DFT results

* Sr3BSbO3 (space group P63/mmc), Se substituting for Sb, 1 in 6: r²SCAN+D3(BJ) (remark: doubtful: it includes the strain energy of another functional's geometry) substitution energy E_sub 0.0 eV
* V2IrCoGe2 (space group Pm), Nb substituting for V (site 2 of 8), 1 in 16: AM05 (remark: doubtful: it includes the strain energy of another functional's geometry) substitution energy E_sub -0.1 eV
* monoclinic Zr2Ta3Ge4 (space group P21/c), scandium dopant on a tantalum site (Sc(Ta)) (14-fold site), substituted fraction x = 1/12: DFT (PBEsol) substitution energy E_sub -0.8 eV
* rhombohedral CdSnAsSb (space group R3m), lithium dopant on a cadmium site (Li(Cd)), substituted fraction x = 1/7: SevenNet-l3i5 (machine-learned potential) substitution energy E_sub -0.4 eV